| Compound | Case | Method | Remark | Result |
|---|---|---|---|---|
| (2×1)-reconstructed Si(100) surface with each dimer atom capped by a single H | etch step (*O)(*Si)(*SiH)SiH + F2(g) → (*O)(*SiH)SiHF + *SiF (F2 breaking the Si-Si back bond; O inserted in one of its back bonds), 1.18 nm² surface cell | r2SCAN+rVV10 | - | length of the new Si-F bond in the product (shorter of two) 1.60 Å; length of the new Si-F bond in the product (longer of two) 1.62 Å |
| amorphous SiO$_2$ with an OH coverage of 4.1 nm⁻² | etch step (*O)2SiF(OH) + HF(g) + H2O(g) → (*O)SiF2(OH) + *OH + H2O(g) (HF breaking the Si-O back bond, with H2O as the proton's relay), one Si at the site coordinated before the step to F at 1.59 Å and O at 1.59, 1.61 and 1.63 Å, 1.45 nm² simulation cell | r2SCAN+rVV10 | one patch of a glass that a learned potential made; one site of one small amorphous model; the reference surface relaxed to a lower form; the surface is metastable, as it has a lower form | length of the new Si-F bond in the product 1.58 Å; length of the new O-H bond in the product 0.96 Å |
| NH$_2$/NH-terminated β-Si$_3$N$_4$(0001) (6.0 and 6.0 nm⁻², respectively) | etch step (*N)2SiF2 + FNO(g) → (*N)SiF3 + *N(NO) (FNO breaking the Si-N back bond; once the site has reacted with 1 HF; the site also has a dative bond to *NH2), 1.50 nm² surface cell | r2SCAN+rVV10 | - | length of the new Si-F bond in the product 1.68 Å; length of the new N-N bond in the product 1.36 Å |